Calculated properties

Calculations on Ti2P2As3Br3 in Cm with PBE+D3(BJ) yield a density of states within about 0.2 eV of the Fermi energy of 0.499 states/eV per atom.
Calculations on CSiSnZr in Pmn21 with r2SCAN meta-GGA yield a density of states within about 0.2 eV of the Fermi energy of 0.485 states/eV per atom.
With r²SCAN+rVV10, we obtain for rock-salt SbTm (remark: doubtful: the average over energy may be far from the value at the Fermi level itself, and can even change the other way) a density of states within about 0.2 eV of the Fermi energy of 2.561 states/eV per atom.
With PW91, we obtain for IrMo4Nb2Pt in Pm (under uniaxial strain of -1.6% in the [010] direction) a density of states within about 0.2 eV of the Fermi energy of 1.143 states/eV per atom, an E_strained − E_unstrained of 5.307 meV/atom and a uniaxial stress (tension positive) of -6.609 GPa.
Calculations on AuCu in Pm-3m with r²SCAN+rVV10 yield a density of states within about 0.2 eV of the Fermi energy of 0.272 states/eV per atom and an average vF of 13.11 10⁵ m/s.
With r2SCAN meta-GGA, we obtain for Cu2SeTe in P-6m2 a density of states within about 0.2 eV of the Fermi energy of 0.568 states/eV per atom and an average vF of 6.138 10⁵ m/s.
Calculations on NiRuSi4 in R-3m (pressure: 10 GPa) with r2SCAN meta-GGA yield a density of states within about 0.2 eV of the Fermi energy of 0.279 states/eV per atom.
With DFT (PBEsol), we obtain for GeSi3W2 in Cm a density of states within about 0.2 eV of the Fermi energy of 0.113 states/eV per atom.
Calculations on MoN2Ti in P-6m2 with r2SCAN meta-GGA yield a density of states within about 0.2 eV of the Fermi energy of 0.555 states/eV per atom and an average vF of 2.434 10⁵ m/s.
Calculations on GePt6Si in P4/mmm (pressure: 1.5 GPa) with DFT (PBEsol) yield a density of states within about 0.2 eV of the Fermi energy of 0.367 states/eV per atom.
Calculations on GeSb2Se2Te2 in R-3m (at 4 GPa) with revTPSS yield a density of states within about 0.2 eV of the Fermi energy of 0.440 states/eV per atom.
Calculations on Ti6GaBSb in P-6 with r2SCAN meta-GGA yield a density of states within about 0.2 eV of the Fermi energy of 0.602 states/eV per atom.